[r2SCAN+rVV10] TiVTe₂ (space group P3̄m1): formation energy from the elements = -0.69 eV per atom
[DFT (r2SCAN)] TlIn15Sn16O56 (space group R-3m): computed band gap = 0.95 eV
[r2SCAN+rVV10] K₃Mn₂H₂F₅ (space group Immm): energy of the next band above the CBM at the same k-point, relative to the CBM = 0.16 eV, closest approach in energy of the top valence band to the next lower band around the VBM = 0.00 eV, m_h* along the lightest direction = 0.63 m0, largest principal effective mass of holes = 23.25 m0, abs(E_v↑ − E_v↓) = 0.00 eV, splitting between the top two valence bands at the VBM = 0.09 eV
[r2SCAN+rVV10] SnGe₇Te₈ (space group R3m), V(Ge)⁰: change in total cell magnetization due to one vacancy = 0.00 Bohr magnetons
[r2SCAN+U] Y₃NiAlO₇ (space group P6₃): modulus of rigidity (G) = 80 GPa, Young's modulus (Y) = 194 GPa
[DFT (r2SCAN)] K₃Er₂IrS₆ (space group C2/m): formation energy from the elements = -1.66 eV per atom
[r2SCAN, with faces that a learned potential relaxed and DFT didn't] Nd2MgAg2 (space group P4/mbm), face: (0 0 1): 5 nm particle formation energy from slabs optimized with a machine learning potential rather than DFT = -0.044 eV per atom
[r2SCAN+U] NdCuO₃ (space group R3̄c): volume = 11.2 Å3/atom
[DFT (r2SCAN)] chalcopyrite ZnGeAs₂: formation energy from the elements = -0.23 eV per atom [observed: formation enthalpy -73.2 kJ/mol, or -0.19 eV/atom]
[DFT (r2SCAN)] PdBi₃ (space group R3̄m): volume = 29.9 Å3/atom
[DFT (r2SCAN)] CdZn3In4Ge4N12 (space group P1): magnetic moment per atom = 0.00 μB per atom
[DFT (r2SCAN)] CuInPb2 (space group P4/nmm), (001) surface: surface energy γ = 0.29 J m-2
[DFT (r2SCAN)] TiAl₂Ge (space group I4̄m2): crystal elongation from the Wulff construction = 1.09, flatness of the crystal's equilibrium form = 1, average surface energy γ_avg of the Wulff particle = 1.27 J m-2, nanoparticle formation energy (size 5 nm) = -0.207 eV per atom, sphericity of the equilibrium crystal shape = 0.92
[DFT (r2SCAN)] ErScNi (space group Pnma): density = 7.36 g/cm^3, formation energy with respect to competing phases = -5 meV/atom, total density of states (TDOS) at E_F = 0.95 per eV per atom
[DFT (r2SCAN)] NiPdSi (space group P4/nmm): volume = 12.6 Å3/atom
[DFT (r2SCAN)] Ti₂Si (space group P6₂22): modulus of rigidity (G) = 107 GPa, Young's modulus (Y) = 258 GPa